DFT (r2SCAN) predicts that the Hᵢ-S_P complex in indium monophosphide (InP) (charge 0, C3v symmetry, local vibrational mode: the 2nd highest of 4 found about its light atoms, a bend or wag of H across its bond to In, 2-fold degenerate) (remark: the structure may be metastable in r2SCAN) has a harmonic wavenumber of 705 cm-1, a harmonic wavenumber (64-site cell, one k-point) of 737 cm-1 and a harmonic wavenumber (D in place of the defect's H) of 509 cm-1.
r²SCAN+rVV10 predicts that a loss peak (mostly the bend of OH bonded to La and Si) in the infrared difference spectrum (after less before, reacting groups only, field normal to the surface, 20 cm-1 line width) of the step La-O-H* + Hf(NMe2)4 → La-O-Hf(NMe2)3* + HNMe2 (earlier: LaCp3 binds at O-H and loses Cp as CpH, then H2O replaces the grafted group's Cp with OH, releasing CpH (twice)) on hydroxylated α-cristobalite SiO₂(101) (single silanols, 4.9 OH/nm²) (supercell cross-section 1.6 nm²) (remark: such values missed their lab check in r2SCAN+rVV10; other bonds also changed, which the equation doesn't show; the product may have lower forms) has a harmonic wavenumber of 1142 cm-1.
DFT (PBEsol) gives the band of the bend of OH bonded to Ga and In (the highest in wavenumber of 4 such; one mode per cell) at the reacting site after the step O-H* + O-WF5* → (O)2WF4* + HF (earlier: WF6 binds at O-H and loses F as HF) on amorphous InGaZnO₄ slab bearing 6.9 OH per square nanometer of surface (supercell cross-section 1.2 nm²) (remark: such values missed their lab check in r2SCAN+rVV10; one small patch, and a learned potential made the glass; the product may have lower forms) a harmonic wavenumber of 1148 cm-1.
PBEsol at r²SCAN's lattice gives the Hᵢ-Si_Sb complex in gallium(III) antimonide (GaSb) (charge 0, C3v symmetry, local vibrational mode: the 3rd highest of 4, 2-fold degenerate) a harmonic wavenumber (64-site cell, one k-point) of 345 cm-1.
RPBE at r²SCAN's lattice predicts that the V_Si-B_Ge complex in zinc-blende SiGe [F4̄3m] (an ordered alloy, charge +1, C3v symmetry, local vibrational mode: the 2nd highest of 4, mostly of atoms other than the defect's B, degenerate, in a phonon gap) (remark: its lab check passed, but had no case like this) has a harmonic wavenumber (64-site cell, one k-point) of 327 cm-1.
r²SCAN+rVV10 gives the band of the rock of CH3 bonded to Si (mixed with the antisymmetric Si-C stretch of CH3 bonded to Si; the 2nd highest in wavenumber of 3 such; 2 modes per cell) at the reacting site after the step O-H* + SiMe3(NMe2) → O-SiMe3* + HNMe2 on Si(111) with each topmost Si atom capped by a single OH group (supercell cross-section 1.2 nm²) (remark: an idealized termination; the product may have lower forms) a harmonic wavenumber (intensity-weighted mean) of 760 cm-1 and a harmonic wavenumber with D in place of H of 623 cm-1.
rev-vdW-DF2 gives the band of the bend of CH bonded to two C (the 9th highest in wavenumber of 9 such; one mode per cell) at the reacting site after the step N-H* + SiPh(OMe)3 → N-SiPh(OMe)2* + MeOH on β-Si₃N₄(0001) covered with NH₂ (6.0 nm⁻²) and NH (6.0 nm⁻²) (supercell cross-section 1.5 nm²) (remark: such values missed their lab check in r2SCAN+rVV10; the product may have lower forms) a harmonic wavenumber of 690 cm-1.
HSE06 at r²SCAN's lattice gives the Si_In-Al_In complex in c-diindium trioxide (charge +1, C1 symmetry, local vibrational mode: the highest of 8 found about its light atoms, mainly a stretch of O-Si) (remark: its lab check passed, but had no case like this; the structure may be metastable in r2SCAN; the defect has a further local mode, which wasn't calculated) a harmonic wavenumber of 815 cm-1.
r²SCAN+rVV10 predicts that a loss peak (mostly the rock of CH3 bonded to N) in the infrared difference spectrum (after less before, reacting groups only, field normal to the surface, 20 cm-1 line width) of the step NMe2* + H* → HNMe2 (earlier: HNMe2 dissociates at a bond to H) on bare Mo(110) (1.1 nm² cell) (remark: such values missed their lab check in r2SCAN+rVV10; the product may have lower forms) has a harmonic wavenumber of 1197 cm-1.
DFT (r2SCAN) predicts that the Hᵢ-N_O complex in magnesium monoxide (MgO) (charge +1, Cs but nearly C3v symmetry, local vibrational mode: the highest of 3, mainly a stretch of N-H) has a harmonic wavenumber of 3310 cm-1, a harmonic wavenumber (D in place of the defect's H) of 2421 cm-1 and a harmonic wavenumber (¹⁵N in place of ¹⁴N at the defect's N) of 3303 cm-1.
r²SCAN+rVV10 gives the band of the bend of NH bonded to three Al (the 3rd highest in wavenumber of 3 such; 2 modes per cell) at the reacting site after the step O-H* + MoO2Cl2 → O-MoO2Cl* + HCl on AlN(101̄0) with 1 ML OH atop surface Al and 1 ML H atop surface N (one per site) (supercell cross-section 0.9 nm²) (remark: the product may have lower forms) a harmonic wavenumber (intensity-weighted mean) of 894 cm-1.
DFT (r2SCAN) gives the O_N-B_Ga complex in gallium mononitride (GaN) (charge +1, Cs symmetry, local vibrational mode: the 5th highest of 10, mostly of atoms other than the defect's B and O, in a phonon gap) (remark: its lab check passed, but had no case like this) a harmonic wavenumber of 500 cm-1 and a harmonic wavenumber (¹⁸O in place of ¹⁶O at the defect's O) of 497 cm-1.
RPBE at r²SCAN's lattice gives the Hᵢ-V_Si complex in zinc-blende carborundum (3C polytype, charge -1, C3v symmetry, local vibrational mode: the highest of 2, mainly a stretch of C-H) a harmonic wavenumber of 2969 cm-1.
DFT (r2SCAN) predicts that the V_Ga-O_P complex in gallium monophosphide (GaP) (charge 0, C3v symmetry, local vibrational mode: the 2nd highest of 2, in a phonon gap) (remark: its lab check passed, but had no case like this) has a harmonic wavenumber of 284 cm-1, a harmonic wavenumber (64-site cell, one k-point) of 283 cm-1 and a harmonic wavenumber (¹⁸O in place of ¹⁶O at the defect's O) of 273 cm-1.
rev-vdW-DF2 gives the band of the antisymmetric Mo-F stretch of F bonded to Mo and Ru (mixed with the Ru-F stretch of F bonded to Mo and Ru; skeletal bend at Mo bonded to five F and three Ru; the lower in wavenumber of 2 such; one mode per cell) at the reacting site after the step MoF6 → MoF5* + F* on clean Ru(0001) (supercell cross-section 1.0 nm²) (remark: such values missed their lab check in r2SCAN+rVV10; the product may have lower forms) a harmonic wavenumber of 324 cm-1.
r²SCAN+rVV10 gives the band of the Si-Cl stretch of Cl bonded to Si (mixed with the skeletal bend at Si bonded to three Cl and two O; one mode per cell) at the reacting site after the step O-H* + SiCl4 → O-SiCl3* + HCl on hydroxyl-terminated monoclinic HfO₂(1̄11) with 2.3 terminal and 2.3 bridged OH per nm² (supercell cross-section 1.3 nm²) (remark: such values missed their lab check in r2SCAN+rVV10; the product may have lower forms) a harmonic wavenumber of 503 cm-1 and a harmonic wavenumber with D in place of H of 503 cm-1.
rev-vdW-DF2 gives the band of the antisymmetric C-H stretch of CH3 bonded to N (the lower in wavenumber of 2 such; 9 modes per cell) at the reacting site after the step S-H* + Hf(NMe2)4 → S-Hf(NMe2)3* + HNMe2 on Ge(100)-(2×1), with one SH and one H on each dimer, and every SH on the same side of the row (1.3 nm² cell) (remark: the product may have lower forms) a harmonic wavenumber (intensity-weighted mean) of 2915 cm-1.
HSE06 at r²SCAN's lattice gives the point defect Cᵢ in gallium monoarsenide (GaAs) (charge 0, Cs but nearly C2v symmetry, local vibrational mode: the highest of 2, mainly a stretch of As-C) (remark: the ground state's spin is unsure) a harmonic wavenumber (64-site cell, one k-point) of 791 cm-1.
r²SCAN+rVV10 gives the band of the rock of CH3 bonded to Si (the highest in wavenumber of 3 such; 3 modes per cell) at the reacting site after the step O-H* + SiMe3(NMe2) → O-SiMe3* + HNMe2 on hydroxylated monoclinic ZrO2(001), with 7.5 bridging OH per nm² (1.1 nm² cell) (remark: such values missed their lab check in r2SCAN+rVV10; the product may have lower forms) a harmonic wavenumber (intensity-weighted mean) of 853 cm-1 and a harmonic wavenumber with D in place of H of 729 cm-1.
r²SCAN+rVV10 predicts that the band of the rock of CH3 bonded to N (the highest in wavenumber of 4 such; one mode per cell) at the reacting site after the step SiMe3(NMe2) → SiMe3* + NMe2* on bare Cu(110) (1.1 nm² cell) (remark: such values missed their lab check in r2SCAN+rVV10; the product may have lower forms) has a harmonic wavenumber of 1224 cm-1.
rev-vdW-DF2 predicts that the band of the rock of CH3 bonded to Si (the 2nd highest in wavenumber of 3 such; 2 modes per cell) at the reacting site before the step O-SiMe3* + Al2Me6 → O-Al2Me5* + SiMe4 (earlier: SiMe3(NMe2) binds at O-H and loses NMe2 as HNMe2) on hydroxylated α-Al2O3(0001), with 15.3 bridging OH per nm² (1.4 nm² cell) (remark: such values missed their lab check in r2SCAN+rVV10) has a harmonic wavenumber (intensity-weighted mean) of 744 cm-1.
DFT (PBEsol) gives the band of the rock of CH3 bonded to N (the highest in wavenumber of 3 such; one mode per cell) at the reacting site before the step SiMe3* → SiMe2* + Me* (earlier: SiMe3(NMe2) dissociates at its bond to NMe2) on clean Ir(111) (supercell cross-section 1.0 nm²) (remark: such values missed their lab check in r2SCAN+rVV10) a harmonic wavenumber of 1142 cm-1.
RPBE at r²SCAN's lattice gives F on O's site next to Si on Ge's site in rutile GeO2 [P42/mnm] (charge +1, C2v symmetry, local vibrational mode: the highest of 2, mostly of atoms other than the defect's Si and F) (remark: its lab check passed, but had no case like this; may lie within the host's longitudinal optical band) a harmonic wavenumber of 884 cm-1.